DFT results

Compound  Theory  Remark  Forward energy barrier measured from the nearest reactant-side minimum along the reaction path [eV]  ETS − E(local minimum just after the TS) [eV]
P2(a) → 2 P(a) over Rh(211)  non-spin-polarized r2SCAN+rVV10//rev-vdW-DF2 in VASP  the same calculation in rev-vdW-DF2 missed its lab check; these minima needn't be the lowest  0.535  0.351